First-principles data

Formula & Symmetry & Case & Functional & μe (AMSET, 300 K) [cm2/V·s] & AMSET-calculated n-type mobility at 300 K along the axis with the second-highest mobility [cm2/V·s] & Relative contribution of polar optical phonons to electron scattering in the pure crystal at 300 K [%] & Fröhlich scattering rate for electrons in the pristine material at 300 K [per ps] & μe (n = 10¹⁹ cm⁻³, 300 K, AMSET) [cm2/V·s] & σ (AMSET, ne = 10¹⁹ cm⁻³, T = 300 K) [S/cm] \\
\hline
rock-salt BaTe & Fm-3m & temperature: 300, bands: hse06, carriers: electrons, doping: 19 & AMSET (r²SCAN's bands fitted to HSE06's, with spin-orbit coupling) & 29 & 29 & 98 & 162.0 & 78 & 126 \\
InSi₂SCl & #156 & temperature: 300, bands: hse06, carriers: electrons, doping: 19 & AMSET (r²SCAN's bands fitted to HSE06's, with spin-orbit coupling) & 227 & 245 & 96 & 24.8 & 167 & 268 \\